Compound, System, Functional, Remark, Barrier to migrate 10 Å from its lowest site [eV]
"an extra Rh atom in amorphous SiO2 of ordinary density, built by bond switching", "charge +1, mean over cells", PBEsol on r2SCAN geometries, not checked against measurements; the glass is a bond-switching model, 0.73
interstitially incorporated Rh in amorphous Na2Si2O5, "charge 0, mean over cells", PBEsol on r2SCAN geometries, not checked against measurements; a learned potential made the glass, 1.93
one extra Ge atom in porous carbon-doped silicon oxide (SiCOH) with two methyl groups for each three Si, "charge 0, mean over cells", PBEsol on r2SCAN geometries, not checked against measurements; the glass is a bond-switching model, 2.61
interstitially incorporated Ni in amorphous La2Hf2O7, "charge +1, mean over cells", PBEsol on r2SCAN geometries, not checked against measurements; a learned potential made the glass, 1.15
an extra Co atom in amorphous SiO2 with one OH group to six Si, "charge +1, mean over cells", r2SCAN+rVV10 on r2SCAN geometries, not checked against measurements; the glass is a bond-switching model, 0.89
interstitially incorporated Cr in amorphous InGaZnO4, "charge +3, mean over cells", HSE06 on r2SCAN geometries, not checked against measurements; a learned potential made the glass, 3.29
H-free amorphous silicon oxycarbide (9% C) with one extra Rh atom, "charge 0, mean over cells", HSE06 on r2SCAN geometries, not checked against measurements; the glass is a bond-switching model, 2.06
extra Ti atom in OSG (SiCOH) with a methyl group on every Si, "charge +1, mean over cells", HSE06 on r2SCAN geometries, not checked against measurements; the glass is a bond-switching model; a saddle is unconfirmed; an electronic state is unsure; a lower path may be missing, 1.88
an extra Sb atom in amorphous La2O3, "charge +3, mean over cells", r2SCAN+rVV10 on r2SCAN geometries, "not checked against measurements; a learned potential made the glass; a saddle is unconfirmed; a lower path may be missing; the glass settles at the lowest site, which raises the barrier", 7.20
an extra Rh atom in amorphous SiOₓ with x = 1.5, "charge 0, mean over cells", PBEsol on r2SCAN geometries, not checked against measurements; the glass is a bond-switching model, 2.36
interstitially incorporated Co in amorphous Y2Si2O7, "charge +2, mean over cells", HSE06 on r2SCAN geometries, not checked against measurements; a learned potential made the glass; a lower path may be missing, 2.48
an extra Ru atom in amorphous SiBCN with 8% H, "charge +1, mean over cells", r²SCAN, not checked against measurements; the glass is a bond-switching model; the guest binds to a flaw of the glass in some cells; a lower path may be missing; charge or spin leaves the guest in some cells; an electronic state is unsure, 2.35
an extra Ir atom in amorphous SiOCN with 11% H, "charge 0, mean over cells", r2SCAN+rVV10 on r2SCAN geometries, not checked against measurements; the glass is a bond-switching model; a lower path may be missing, 3.39
an extra Rh atom in amorphous CaMgSi2O6, "charge +1, mean over cells", PBEsol on r2SCAN geometries, not checked against measurements; a learned potential made the glass; a lower path may be missing, 1.83
an extra Y atom in phosphosilicate glass with one P to eight Si, "charge +1, mean over cells", r2SCAN+rVV10 on r2SCAN geometries, not checked against measurements; the glass is a bond-switching model; a lower path may be missing; charge or spin leaves the guest in some cells, 4.78
interstitially incorporated Rh in amorphous Zr2Al2O7, "charge +1, mean over cells", PBEsol on r2SCAN geometries, not checked against measurements; a learned potential made the glass; an electronic state is unsure; a lower path may be missing, 2.63
interstitially incorporated Li in amorphous GeS2, "charge +1, mean over cells", HSE06 on r2SCAN geometries, not checked against measurements; a learned potential made the glass; the guest binds to a flaw of the glass in some cells, 0.40
interstitially incorporated Cs in amorphous Si2N2O, "charge +1, mean over cells", DD-PBE0 on r2SCAN geometries, "not checked against measurements; a learned potential made the glass; the guest binds to a flaw of the glass in some cells; the glass settles at the lowest site, which raises the barrier; a lower path may be missing", 7.29
interstitially incorporated Rh in amorphous TeO2, "charge 0, mean over cells", HSE06 on r2SCAN geometries, not checked against measurements; a learned potential made the glass; a lower path may be missing, 2.10
an extra Ti atom in amorphous LaAlO3, "charge +1, mean over cells", r2SCAN+rVV10 on r2SCAN geometries, not checked against measurements; a learned potential made the glass; charge or spin leaves the guest in some cells; an electronic state is unsure, 3.00
an extra Ni atom in amorphous ZrSiO4, "charge +2, mean over cells", r²SCAN, not checked against measurements; a learned potential made the glass, 1.96
interstitially incorporated Li in amorphous TiSi2O6, "charge +1, mean over cells", r2SCAN+rVV10 on r2SCAN geometries, not checked against measurements; a learned potential made the glass, 0.78
an extra Ni atom in organosilicate glass (SiCOH) with one methyl group to each Si, "charge 0, mean over cells", DD-PBE0 on r2SCAN geometries, not checked against measurements; the glass is a bond-switching model; an electronic state is unsure, 1.35
interstitial Mn in organosilicate glass (SiCOH) with CH2 making up a quarter of the inter-silicon bridges, "charge 0, mean over cells", DD-PBE0 on r2SCAN geometries, not checked against measurements; the glass is a bond-switching model; a lower path may be missing, 2.70
extra beryllium atom in fluorosilicate glass (SiOF) with F content of 7%, "charge 0, mean over cells", HSE06 on r2SCAN geometries, not checked against measurements; the glass is a bond-switching model; charge or spin leaves the guest in some cells; a lower path may be missing, 3.75
extra La atom in PSG with P:Si = 1:8, "charge +1, mean over cells", r2SCAN+rVV10 on r2SCAN geometries, not checked against measurements; the glass is a bond-switching model; a lower path may be missing, 2.54
one extra Bi atom in porous carbon-doped silicon oxide (SiCOH) with two methyl groups for each three Si, "charge 0, mean over cells", DD-PBE0 on r2SCAN geometries, not checked against measurements; the glass is a bond-switching model, 0.15
"interstitial La atom in amorphous hydrogenated silicon nitride, a-SiN:H, containing 20 at.% H", "charge +1, mean over cells", r2SCAN+rVV10 on r2SCAN geometries, not checked against measurements; the glass is a bond-switching model; a lower path may be missing; the guest binds to a flaw of the glass in some cells, 4.60
interstitially incorporated Ni in amorphous HfSiO4, "charge +1, mean over cells", r²SCAN, not checked against measurements; a learned potential made the glass, 1.08
interstitially incorporated La in amorphous SrTiO3, "charge +3, mean over cells", DD-PBE0 on r2SCAN geometries, not checked against measurements; a learned potential made the glass; a lower path may be missing, 4.50
"interstitial Sc atom in amorphous hydrogenated silicon nitride, a-SiN:H, containing 20 at.% H", "charge +1, mean over cells", DD-PBE0 on r2SCAN geometries, not checked against measurements; the glass is a bond-switching model; a lower path may be missing; the guest binds to a flaw of the glass in some cells, 3.74
interstitially incorporated Ag in amorphous HfO2, "charge 0, mean over cells", HSE06 on r2SCAN geometries, "not checked against measurements; a learned potential made the glass; a lower path may be missing; charge or spin leaves the guest in some cells; may be too low, as a lower state was found", 2.87